Simulation summary

[r2SCAN+U linear response, Monte Carlo] Fe2O3 (Pmma), transition: Néel: linear-response Néel temperature TN = 759 K [lab value: Fe2O3 (α, R-3c): Néel temperature = 956 K (Mössbauer spectroscopy)]
[r2SCAN linear response, Monte Carlo] La3Cu2O7 (Cmcm): linear-response Néel temperature TN = 468 K
[r2SCAN linear response, Monte Carlo] GeVO3 (R-3): linear-response Néel temperature TN = 435 K